DFT results

LAK on r2SCAN geometries run on InGaZnO4 (amorphous), Ga atom (bonded to 4 O; 3.72 Å from the defect) at interstitial H (charge -1; as a hydroxyl; nearest metals Ga at 2.6 Å, Zn at 2.6 Å, Zn at 2.7 Å, In at 3.0 Å and Ga at 3.2 Å) (remark: such values missed their lab check; a learned potential made the glass; it may ionize in a larger cell; metals trap two of the electrons, and in HSE06 such forms are almost never as stable as charge +1; includes a lasting rearrangement of the glass) finished: ⁷¹Ga C_Q = 22.6 MHz